First-principles data

With r2SCAN, we obtain for platinum on a lattice site in diamond-cubic Ge (space group Fd-3m) (at the experimental lattice parameters, charge state -2) a 3-atom average QTAIM charge for the lower-valued of 2 kinds of Ge site 2.4 Å from the defect centre of 0.20 e, a Bader charge on a single Ge atom at 2.4 Å from the defect centre, the higher of 2 distinct values there of 0.28 e, an average net Bader charge of 2 germanium atoms at a distance of 3.8 Å from the defect centre of 0.00 e, an average net Bader charge of 4 germanium atoms at a distance of 3.9 Å from the defect centre of -0.01 e, an average net Bader charge of 3 germanium atoms at a distance of 4.0 Å from the defect centre of 0.00 e and an average net Bader charge of 3 germanium atoms at a distance of 4.1 Å from the defect centre of -0.02 e.